DFT (PBEsol) run on Zr7CN6 (C2/m) finished: density of states within about 0.4 eV of the Fermi level = 0.311 states/eV per atom
r2SCAN meta-GGA run on Sn6B3O9BrCl2 (R3) finished: mean electron mass = 0.98 electron masses
HSE06 hybrid DFT run on NaLiRa2Ag2As4 (C222) finished: volume = 24.6 Å³ per atom
HISS run on Cd2HgTe3 (Cc) finished: calculated smallest direct gap = 1.273 eV
r2SCAN+SOC run on HfTiInAl (P4mm), neutral Al vacancy, 32-atom cell, from the pure elements (remark: doubtful: it includes the strain energy of another functional's geometry) finished: defect formation energy = 3.24 eV
HSE06 hybrid DFT run on Tl5Br4I(100) surface (C2/m), 13.5 Å thin film finished: electron affinity = 2.69 eV
DFT (PBEsol) run on RuRhNi2(100) surface (I-4m2), 5.4 Å thin film finished: density of states within about 0.2 eV of the Fermi level = 1.730 states/eV per atom
MACE-MPA-0 (machine-learned potential) run on Ca4Cu3AgCo2O4S4 (C222) (remark: doubtful: it relaxed to a cell whose proportions differ from the given one's by over 8%) finished: shear modulus (Hill average) = 28.36 GPa, Young's modulus (Hill average) = 76.14 GPa, highest zone-centre vibration of the computed cell = 519.6 cm⁻¹, energy of mixing from Ca2Cu2CoO2S2 and Ca2Ag2CoO2S2 in the I4/mmm structure = 9.663 meV/atom, Poisson's ratio (Hill average) = 0.342, longitudinal speed of sound in a polycrystal = 4.993 km/s
GAM run on YPt2Al(10-10) surface (P6_3/mmc), 11.2 Å thin film (remark: doubtful: it includes the strain energy of another functional's geometry) finished: surface energy = 1.67 J/m²
HSE06 hybrid DFT run on Mg4Rh2Ag3 (P-3m1), (10-10) surface, 7.7 Å film finished: work function = 3.80 eV
HSE06 hybrid DFT run on CdSnAt4 (P2_1/m) finished: mean electron mass = 0.27 electron masses
r2SCAN meta-GGA run on orthorhombic LaInO3 (Pnma), gallium incorporated on the indium sublattice, 1 of 8 replaced finished: lattice constant a = 5.904 Å, lattice constant b = 8.197 Å, lattice constant c = 5.711 Å, mean distance from the doped site to its 6 nearest neighbours = 2.036 Å, change in volume per atom = -1.821 %